According to r2SCAN meta-GGA, an O atom (bonded to 1 Ga and 2 Zn; to 1 Ga and 3 Zn without the defect; 2.96 Å from the defect) at an O vacancy holding two H (charge 0; as two H on metals; the missing O was bonded to 2 Ga and 2 Zn; nearest metals Zn at 1.9 Å, Ga at 2.0 Å, Ga at 2.1 Å, Zn at 2.4 Å and Zn at 3.4 Å) in a-InGaZnO (In:Ga:Zn = 1:3:2) (remark: such values missed their lab check; a learned potential made the glass) has a ¹⁷O quadrupolar coupling constant C_Q of 3.85 MHz and an asymmetry parameter of the nuclear quadrupole interaction of 0.53.

According to RPBE on r²SCAN geometries, Na on Nb's site in amorphous NbN (mean over sites) (remark: not checked against measurements; a learned potential made the glass; sites were chosen for an easy hop of the host's atom) has a dopant–vacancy pair binding energy, adjacent Nb vacancy, positive if attractive of 0.18 eV, an Em into a neighbouring V_Nb of 0.33 eV and an Ea(vacancy hop) − Ea(Nb self-hop), from barrier difference minus vacancy binding of -1.61 eV.

According to harmonic transition-state theory on r²SCAN+rVV10//rev-vdW-DF2, SiHI2* → SiHI* + I* on a RuSi(110) slab (CsCl type, Ru/Si-terminated) with a preadsorbed Si coverage of 14.4 nm⁻² (surface cell area 0.97 nm²) (remark: the same calculation in rev-vdW-DF2 missed its lab check on clean surfaces' barriers) has a base-10 logarithm of the forward reaction rate constant in s⁻¹ at 200 °C of 9.6, a base-10 logarithm of the forward reaction rate constant in s⁻¹ at 300 °C of 10.1 and a base-10 logarithm of the forward reaction rate constant in s⁻¹ at 400 °C of 10.5.

At the rev-vdW-DF2 level, the surface reaction AlI3_ad → AlI2_ad + I_ad on Al-terminated Al3Ta(110) in the presence of 17.9 coadsorbed Ta per nm² (surface cell area 1.4 nm²) (remark: this method missed its lab check on clean surfaces' barriers; further bonds break past the saddle) shows a transition-state energy relative to the gas-phase reactant of -4.23 eV and a ΔΔE_TS (covered − clean, each vs. gas phase) of -1.90 eV.